Simulation summary

HfZrS4 in No. 12, two-dimensional (2D) nanosheet, layer count 2 | GGA-PBEsol | electron affinity: 5.61 eV
CuPt-ordered InAlP2(11-20) surface in No. 160, 4.0 Å thick | rVV10 | electron affinity: 3.80 eV